formula  symmetry  system  theory  remark  result
Li3Bi  Immm  -  GGA-PBEsol  -  v_t (polycrystal) 2.121 km s⁻¹; elastic Debye temperature θ_D 264.1 K
PbGe3Si2N8  R3m, #160  -  HSE  -  calculated minimum direct band gap 2.998 eV
InGaBP3  P63mc  -1% biaxial strain in the (0001) plane  r²SCAN  -  calculated minimum direct band gap 0.216 eV
NaAgTe  Cmme, #67  -  TM  -  formation energy per atom -0.33 eV/atom
Rh2Co3  I4/mmm  -  DFT-LDA  -  net magnetization 0.93 μ_B/atom
Hg3ZnSe2Te2  Amm2, #38  -  r²SCAN  -  volume 30.6 Å³ per atom
Pb3C2Ge  Cm, #8  -  r2SCAN+SOC  -  electronic density of states near the Fermi level (within about 0.4 eV) 0.152 states/eV per atom
WTiMo2Te8  Pmm2, #25  at 1 GPa  vdW-DF-cx  -  electronic density of states near the Fermi level (within about 0.4 eV) 0.461 states/eV per atom
SrCaCl4  P4/nmm  2 + 2 superlattice  TASK  doubtful  hole effective mass m_h* harmonically averaged over directions 1.080 m_0
AuLi  Pmma, #51  -  PET-MAD-S 1.6 (machine-learned potential)  doubtful  volume 15.0 Å³ per atom
YSc5AlN7  R3m  -2% uniaxial strain along [1-100]  DFT-LDA  -  calculated E_g 0.00 eV
ZrRh2Cu  P4/mmm, #123  -  HSE  -  volume 14.7 Å³ per atom
TiSn2S6  C2/m, #12  -  HSE06+D3(BJ)  -  formation energy per atom -0.89 eV/atom
InGaAl2P4  Pmm2, #25  -  GGA-PBEsol  -  formation energy per atom -0.43 eV/atom
Ti5Pt3  Im-3m, #229  -  HSE12  -  electronic density of states near the Fermi level (within about 0.2 eV) 0.555 states/eV per atom
K2Rb2SSe  P4mm, #99  -  GGA-PBEsol  without LO-TO splitting  highest Γ-point phonon frequency 193 cm^-1